Simulation summary

- NiInTaSe3 (P2_1/m, no. 11): r²SCAN DOS-weighted average of E − E_F over occupied Ta 5d states -3.69 eV, number of electrons in occupied 4p states per Se atom 4.5, DOS-weighted average of E − E_F over occupied Se 4p states -4.19 eV
- CuInZrTe2Se (Cmcm, no. 63): r²SCAN+rVV10 DOS-weighted average of E − E_F over occupied Se 4p states -3.97 eV
- Ba2InTeS5 (Cmc2_1, no. 36): r²SCAN+rVV10 DOS-weighted average of E − E_F over occupied Te 5s states -11.89 eV, number of electrons in occupied 5p states per Te atom 3.3, number of electrons in occupied 3p states per S atom 4.9, DOS-weighted average of E − E_F over occupied S 3p states -2.97 eV
- Y7C2Bi3 (Cmmm, no. 65): r²SCAN+rVV10 DOS-weighted average of E − E_F over occupied Bi 6p states -3.26 eV
- Ba2CuHfSe5 (Cmc2_1, no. 36): r²SCAN+rVV10 DOS-weighted average of E − E_F over occupied Se 4p states -2.30 eV
- TbRe2SiC (Cmcm): r²SCAN DOS-weighted average of E − E_F over occupied C 2p states -4.23 eV
- Na2AgSnCl6 (R3, no. 146): r²SCAN+rVV10 DOS-weighted average of E − E_F over occupied Cl 3p states -3.69 eV
- La6SnSe3S2 (C2/m): r²SCAN+rVV10 DOS-weighted average of E − E_F over occupied Sn 5p states -1.42 eV, number of electrons in occupied 4p states per Se atom 4.5, DOS-weighted average of E − E_F over occupied Se 4p states -4.22 eV, number of electrons in occupied 3p states per S atom 4.5, DOS-weighted average of E − E_F over occupied S 3p states -4.59 eV
- La3SbS2 (Immm, no. 71): r²SCAN+rVV10 DOS-weighted average of E − E_F over occupied Sb 5p states -2.53 eV, number of electrons in occupied 3p states per S atom 4.6, DOS-weighted average of E − E_F over occupied S 3p states -4.50 eV
- RbAcAu2Sb2 (P-3m1, no. 164): r²SCAN+rVV10 DOS-weighted average of E − E_F over occupied Au 5d states -4.96 eV, number of electrons in occupied 5s states per Sb atom 1.6, DOS-weighted average of E − E_F over occupied Sb 5s states -9.56 eV, number of electrons in occupied 5p states per Sb atom 3.9, DOS-weighted average of E − E_F over occupied Sb 5p states -2.73 eV
- Ca3In2Bi4 (Pnnm, no. 58): r²SCAN+rVV10 DOS-weighted average of E − E_F over occupied Bi 6p states -2.26 eV
- Tl2Te2Se3 (C2/m, no. 12): r²SCAN+rVV10 DOS-weighted average of E − E_F over occupied Te 5p states -3.12 eV, number of electrons in occupied 4p states per Se atom 4.3, DOS-weighted average of E − E_F over occupied Se 4p states -2.85 eV
- Sc2CBi (P63/mmc): r²SCAN DOS-weighted average of E − E_F over occupied Bi 6p states -3.20 eV
- USeS (Pnma, no. 62): r²SCAN DOS-weighted average of E − E_F over occupied S 3p states -3.42 eV
- La4BiSbS2 (P2/m): r²SCAN+rVV10 DOS-weighted average of E − E_F over occupied S 3p states -4.47 eV
- dicopper tin trisulfide (Cc, no. 9): r²SCAN DOS-weighted average of E − E_F over occupied S 3p states -4.53 eV